Simulation summary

When NdZnGa3 (I4mm) is calculated with isotropic Eliashberg theory in r2SCAN, the superconducting temperature by isotropic Eliashberg theory in r2SCAN, with any correction for spin-orbit coupling is 0.0 K.

When LaIn3 (Pm-3m) (spin-orbit: if heavy) is calculated with isotropic Eliashberg theory in r2SCAN, the superconducting temperature by isotropic Eliashberg theory in r2SCAN, with any correction for spin-orbit coupling is 1.4 K.